Computed values

* Mo1 Nb1 Ta1 (I4mm), on the lattice of TaWMo: DFT (PBEsol) density of states within about 0.2 eV of the Fermi level 0.819 states/eV per atom, mean Fermi velocity 5.760 10⁵ m/s, Drude plasma energy (mean over directions) 7.701 eV, Drude plasma energy (in the basal plane) 8.123 eV, Drude plasma energy (along c) 6.777 eV, resistivity times mean free path, ρλ (mean over directions) 5.966 10⁻¹⁶ Ω m²
* rutile RuO<sub>2</sub>: DFT (PBEsol) (remark: without LO-TO splitting) highest zone-center phonon frequency 715 cm⁻¹ [experiment: highest zone-centre phonon = 716 cm⁻¹ (rutile, single crystal, B2g, highest of Raman-active modes only, Raman scattering)]